DFT results

Al3Ir in P63/mmc by r2SCAN+SOC (remark: not checked against measurements; the lattice has imaginary phonons at 295 K in one or more functionals) -> (ρ₀λ)_a, constant mean free path 35.6 ×10⁻¹⁶ Ω m², ρ₀λ product along c (constant mean free path approximation) 19.9 ×10⁻¹⁶ Ω m², direction-averaged ρ₀λ product (constant mean free path approximation) 28.2 ×10⁻¹⁶ Ω m²
amorphous In-Ga-Zn-O (In:Ga:Zn = 2:3:1), O atom (bonded to 3 Ga and 1 Zn at 1.85 to 2.22 Å), quenched sample no. 1, free of defects by HSE06 on r2SCAN geometries (remark: such values missed their lab check; a learned potential made the glass) -> C_Q(¹⁷O) 3.44 MHz
amorphous InGaZnO4 with 6.9 OH per nm², F atom (no bond to the surface; accepting an H bond from O) of reacted NF3 (split into FNO (with O from the slab, with no bond to the surface), F (on Ga and Zn) and F (on Ga)), coverage 0.86 per nm² by r2SCAN ΔSCF on r2SCAN+rVV10 geometries (remark: not checked against measurements; one small patch, and a learned potential made the glass; the surface is metastable, as it has a lower form; other products may be lower) -> F 1s binding-energy shift excluding final-state relaxation, relative to F bound to N in gaseous NF3 -3.14 eV
W(CO)6 on the bare In2O3(111) surface, bixbyite structure, associative (non-dissociative) adsorption at 0.56 nm⁻² by r2SCAN+rVV10 (remark: the gap nearly closes, so it's sensitive to the cell and method; a bond of the surface opens) -> substrate deformation energy E_def,sub 1.66 eV, deformation energy of the adsorbate 2.23 eV, adsorbate-surface interaction energy E_int at the adsorbed geometry -5.03 eV, non-local dispersion part of the adsorption energy -0.56 eV
gas-phase dissociation Ti(CH2SiMe3)Cl3 → Ti(CH2SiMe3)Cl2 + Cl by PBE0-D3(BJ)//ωB97X-D3(BJ) (remark: not checked against measurements) -> bond strength (BDE, 0 K) 4.18 eV
amorphous In-Zn oxide (In:Zn = 1:1), O atom (bonded to 2 In and 2 Zn at 1.97 to 2.23 Å), defect-free, quenched sample 4 by HSE06 on r2SCAN geometries (remark: such values missed their lab check; a learned potential made the glass) -> C_Q(¹⁷O) -2.25 MHz
gas-phase reaction e + GaCl2(NC4H8) → GaCl2 + NC4H8⁺ + 2e with rearrangement of the cation, ligand: pyrrolidino by PBE0-D3(BJ)//ωB97X-D3(BJ) (remark: not checked against measurements) -> thermochemical threshold at 0 K 8.23 eV
pristine Cu(111), reaction [C5H4N]* + HfI4 → I* + [C5H4N]HfI3* at a full inhibitor layer of pyridine (bound by pyridine → C5H4N* + ½ H2; 4.7 per nm²), less one molecule per cell,, surface cell area 1.48 nm², p = 10 Pa by transition-state theory on rev-vdW-DF2//r2SCAN+rVV10 (remark: not checked against measurements; a higher saddle may lie on the way; with estimated vibrations) -> log10 of the forward turnover frequency in s⁻¹ at 250 °C, neglecting the reverse reaction 3.9
dried amorphous SiO2, with strained, exposed Si and 1.4 free OH per nm², C atom (bonded to 2 H and 2 C; one of 2 alike) of intact adsorbed trimethyl(pyrrolidino)silane, coverage 0.69 per nm² by PBEsol ΔSCF on r2SCAN+rVV10 geometries (remark: not checked against measurements; one small patch, and a learned potential made the glass; the surface is metastable, as it has a lower form) -> core-level C 1s binding-energy shift (relative to C bonded to 2 H and 2 C in gaseous SiMe3(NC4H8)) 0.26 eV
elementary step CHNC(CH3)NC* + O* → CNC(CH3)NC* + OH* on Rh(111) by optB88-vdW//rev-vdW-DF2 (remark: the same calculation in rev-vdW-DF2 missed its lab check) -> E_a relative to separately adsorbed reactants 1.54 eV
bare Mo(110) surface, N atom (bonded to 2 C and Ta; one of 2 alike) of intact adsorbed Ta(NMe2)5, coverage 0.89 × 10¹⁴ cm⁻² by r2SCAN ΔSCF on r2SCAN+rVV10 geometries (remark: not checked against measurements; partly dissociated, with a bond stretched by over 18%; at best metastable, as a reacted form is lower) -> initial-state part of the N 1s shift (relative to N bonded to 2 C and Ta in gaseous Ta(NMe2)5, 1.45, 1.45 and 1.98 Å from its heavy neighbours, after adding the adsorbate-free surface's work function) 1.05 eV
niobium-doped 2H-WS2 (P63/mmc) at a doping level of 7.7×10²⁰ atoms/cm³ (4.17% W-site substitution), layered bulk crystal, periodic neutral dopants, pristine r2SCAN+rVV10 cell, no SOC by HSE06 on r2SCAN+rVV10 geometries (remark: this method missed its lab check) -> computed energy gap change due to doping, between the band edges of host character -0.087 eV
amorphous In-Ga-Zn-O (In:Ga:Zn = 5:1:6), In atom (neighbours O at 2.08, 2.11, 2.12, 2.23 and 2.23 Å; nearest metal Zn at 2.92 Å; 4.81 Å from the defect) at an O vacancy (charge +1; the missing O was bonded to 2 In, 1 Ga and 1 Zn; nearest metals Ga at 1.8 Å, In at 2.0 Å, Zn at 2.4 Å, In at 2.7 Å and In at 3.6 Å) by LAK on r2SCAN geometries (remark: a learned potential made the glass; this form is never the stable one in HSE06) -> atomic s spin population ρ_s in the PAW sphere 0.002 electrons, α minus β p-electron population in the atom's PAW sphere 0.002 electrons, d contribution to the atomic spin moment inside the PAW sphere 0.001 electrons
4H-silicon carbide, interstitial Mo (Mo(i)), 4H, charge q = 0, isotropic average by HSE06 (partly with r2SCAN force constants) + T-matrix and Boltzmann transport (remark: the same calculation in r2SCAN missed its lab check; from a small supercell, whose images affect the defect strongly) -> critical defect concentration for a 10% drop in κ_L at 300 K 2.2e+18 cm⁻³, critical defect concentration for a 50% drop in κ_L at 300 K 3.3e+19 cm⁻³
silicon-I, S on a lattice site neighboring Te on a lattice site (S(Si)–Te(Si)), charge 0, atom: Si with 1 S at 2.31 Å and 3 Si at 2.33 to 2.34 Å, 2.3 Å from the defect by r2SCAN ΔSCF (remark: such values missed their lab check; one k-point can split like atoms by about 0.3 eV; the frozen core may make Si's shifts 10 to 20% too large; less sure, as charge may have moved towards the hole) -> ΔE_B(Si 2p) relative to the perfect crystal 0.19 eV, screening contribution to the Si 2p binding-energy shift with respect to the pristine crystal -0.44 eV
the aqueous conversion of [Fe(OH)3(H2O)]⁻ (distorted tetrahedral, quintet) to [Fe(OH)3]⁻ (trigonal planar, quintet), balanced by liquid water by LC-ωPBE-D3(BJ)/SMD//B3LYP-D4 with no outer waters (remark: not checked against measurements) -> ΔG°(25 °C) -19.7 kJ/mol
substitutional As on the S site in freestanding 1T-PtS2 monolayer by HSE (remark: a hybrid suits the metal reservoir poorly; a lower bound, as the guest's own compounds aren't counted; not checked against measurements) -> formation enthalpy of the neutral defect in the Pt-rich limit, with the As chemical potential set by solid As 0.56 eV, formation enthalpy of the neutral defect in the S-rich limit, with the As chemical potential set by solid As 1.28 eV
InLa2Si2 in Pbam, r2SCAN cell and atomic positions, with b > a > c by r2SCAN+SOC + Boltzmann transport with a constant mean free path (remark: not checked against measurements) -> transverse orbital magnetoresistance Δρ/ρ at Bλ = 100 T nm (averaged over three axes) 4.2 %, transverse orbital magnetoresistance Δρ/ρ at Bλ = 1000 T nm (averaged over three axes) 91 %, longitudinal orbital MR (three-axis average, field × mean free path = 100 T nm) 1.1 %, longitudinal orbital MR (three-axis average, field × mean free path = 1000 T nm) 13 %
gaseous GaMe(nBu), name: butyl(methyl)gallium by ωB97M-V//ωB97X-D3(BJ) -> contribution of gallium 4p atomic orbitals to the molecular orbital holding the excess electron in the relaxed anion 36 %, contribution of gallium 4s atomic orbitals to the molecular orbital holding the excess electron in the relaxed anion 28 %, contribution of carbon 2p atomic orbitals to the molecular orbital holding the excess electron in the relaxed anion 18 %, contribution of hydrogen 1s atomic orbitals to the molecular orbital holding the excess electron in the relaxed anion 6 %, contribution of carbon 2s atomic orbitals to the molecular orbital holding the excess electron in the relaxed anion 4 %, excess-electron MO fraction outside the free atoms' occupied AO shells (optimized anion) 7 %
hydroxylated MgO(111), with 13.1 bridging OH per nm², reaction O-H* + HfCl4 → O-HfCl3* + HCl (first ligand exchange), 0.91 nm² cell by HSE06-D3(BJ)//r2SCAN+rVV10 (remark: r2SCAN+rVV10 missed its lab check on barriers) -> activation barrier relative to the adsorbed state 0.55 eV, apparent activation energy (TS relative to the separated reactants) -2.41 eV, reverse activation energy from the adsorbed products 0.48 eV
hydrogen-terminated Si(001)-2×1 surface, reaction BH3(g) + H* → BH2* + H2(g) (exchange with a surface group; the two bonds swap partners) at a surface Ge atom next to Si, surface cell area 2.36 nm² by r2SCAN+rVV10 -> zero-point energy correction to the reaction energy from the separated reactants to the separated products -0.07 eV
wurtzite GaN in P63mc, Na on Ga's site, charge 0, spin 1, about Cs symmetry, nucleus: Ga with 4 N at 1.89 to 1.98 Å, 4.8 Å from the atom with the most spin, mean of 3 alike by DD-PBE0 on HSE06 geometries (remark: the isotropic part lacks core polarization) -> A_iso(⁶⁹Ga) -7.53 MHz, ⁶⁹Ga anisotropic hyperfine parameter b (A∥ = a + 2b) 0.43 MHz
conversion of H2O and GeCl3(OGeH3) to GeH3(OH) and GeCl3(OH) in an aqueous medium, non-ionized species at 1 mol·L⁻¹ in pure water, solvent not modeled explicitly by DLPNO-CCSD(T)/CBS//B3LYP-D4 plus ωB97M-V/SMD solvation (remark: checked against only a few measurements) -> Gibbs free energy change for the reaction at 25 °C 6.4 kJ/mol
GaF3(01-12) surface at its five-coordinated site, reaction Ga* + 3 F* + Hhfac(g) → Ga vacancy + GaF2(hfac)(g) + HF(g) at a top Ga atom (originally bonded to 5 F), surface unit cell of 2.01 nm² by r2SCAN+rVV10 (remark: this method missed its lab check on which materials etch) -> total reaction energy per atom removed 3.90 eV
RuO(chd) adsorbed on Ru(10-11), chd: 1,3-cyclohexadiene by optB88-vdW//rev-vdW-DF2 (remark: the same calculation in rev-vdW-DF2 missed its lab check) -> formation energy referenced to solid Ru and gas-phase CH4, H2O and H2 4.36 eV
a Ge dangling bond (backed by two Si and one Ge) near the interface of SiO2 on relaxed Si0.5Ge0.5(001), 0.5 Å into the Si0.5Ge0.5 from interface 2, total charge 0, reaction: Ge• + H2 → Ge-H + H by r²SCAN (remark: one path at one site in one model; the released atom ends up bonded, not free; more than one step, with one saddle converged; the same calculation in HSE06 missed its lab check) -> transition-state energy relative to the isolated neutral dangling bond and gas-phase H2 1.45 eV
Al(CH3CH(CH2)CH3)(acac)* dissociation into Al(acac)* and CH3CH(CH2)CH3* on Al/Co-terminated CoAl(110), acac: acetylacetonate by RPBE//rev-vdW-DF2 (remark: this method puts whole depositions too far uphill; the program warned about an electronic state) -> energy change of the surface reaction, each species adsorbed on its own -0.58 eV
the gas-phase dissociation nPrSH⁺ → nPr⁺ (rearranged) + SH, parent molecule: 1-propanethiol by ωB97M-V//ωB97X-D3(BJ) (remark: not checked against measurements) -> dissociation energy (T = 0 K) 1.16 eV
aqueous acid attack by H3O⁺ on cluster-modeled SiCN (Si(CH3)2(NH2)-NHSiH3) with hydrolytic Si-N bond rupture, 3 additional explicit water molecules, 1 M etchant, associative mechanism by r2SCAN-D4/SMD//B3LYP-D4 (remark: this method missed its lab check; the change with temperature is unreliable; ωB97M-V's Si-N barriers are far below those from measured etch rates) -> log10 of the reaction rate per bond in 1/s from the Eyring equation at 80 °C with 1 M etchant 7.2, log10 of the reaction rate per bond in 1/s from the Eyring equation at 160 °C with 1 M etchant 7.8
gaseous RhCp(NCMe)⁻, doublet, anion of: (acetonitrile)(cyclopentadienyl)rhodium by PBE0-D3(BJ)//ωB97X-D3(BJ) -> quartet–doublet electronic energy gap (E_Q − E_D) 0.56 eV
Si3N4 (silicon nitride), struck N lattice atom, β-Si3N4, 182-atom supercell, T = 0 K, single 20.6 eV recoil event, site not on a 3-fold axis, coordinated by 3 Si, initial velocity ≈3° from directly away from one bonded atom, 54° from the vector to a bonded atom and 93° from [0001], N lying 4.2 Å along and 0.2 Å off the recoil line by r2SCAN molecular dynamics -> PKA displacement magnitude Δr(t = 25.78 fs) 2.51 angstrom, PKA displacement magnitude Δr(t = 38.85 fs) 3.19 angstrom, PKA displacement magnitude Δr(t = 59.57 fs) 3.72 angstrom, PKA displacement magnitude Δr(t = 87.08 fs) 4.33 angstrom, PKA displacement magnitude Δr(t = 132.52 fs) 3.76 angstrom, PKA displacement magnitude Δr(t = 195.56 fs) 3.62 angstrom
antipolar orthorhombic (Pbca) ZrO2 doped with 6.25 cat.% Ce, relaxed lattice parameters and positions (zero stress), one Zr30Ce2O64 SQS, no configurational averaging by HSE06 on r2SCAN+rVV10 geometries (remark: not checked against measurements) -> computed energy band gap (counting any defect levels) 4.1 eV